## alpha-quartz SiO2 in P3221, P on Si's site next to interstitial H, net spin 0 μB at charge 0 and 1 μB at charge -1
HISS results
remark: one charge is never the lowest (negative U); one vibration describes it poorly; such values missed their lab check
Huang–Rhys factor in charge state 0, starting from the geometry of charge state -1: 87
energy of the effective phonon mode at charge 0, 1D configuration coordinate for the 0/-1 transition: 26 meV
energy of the effective phonon mode at charge -1, 1D configuration coordinate for the 0/-1 transition: 36 meV
emission FWHM at 0 K for hole capture in charge state -1: 0.67 eV